Calculated properties

Within ωB97M-V//r2SCAN+rVV10, the reaction O-Hf(C5H5)(NMe2)2* + H2O + H2O → O-Hf(C5H5)(NMe2)(OH)* + HNMe2 + H2O (co-reactant's ligand exchange; following O-H* + HfCp(NMe2)3 → O-Hf(C5H5)(NMe2)2* + HNMe2; the grafted Hf is bonded to one O of the surface) on α-cristobalite SiO2(101) terminated by 4.9 non-geminal single silanol groups per nm² (lateral cell area of 1.63 nm²) (remark: r2SCAN+rVV10 missed its lab check on barriers) is found to have an activation energy from the adsorbed state of 0.09 eV, an ETS relative to separated reactants of -0.47 eV, an activation energy of the reverse reaction starting from the adsorbed products of 1.02 eV and a ΔE‡_overall, largest rise from any state to a subsequent one, desorption step included of 0.99 eV. Within ωB97M-V//r2SCAN+rVV10, the reaction BH2* + H* → BH* + H2(g) (elimination from an adsorbed fragment; the group's H leaves with the other site's H) at the two atoms of one dimer (Si-BH2 and Si-H) on otherwise hydrogen-terminated Si(001) 2x1 surface (lateral cell area of 2.36 nm²) (remark: not checked against measurements) is found to have an activation energy of 3.15 eV.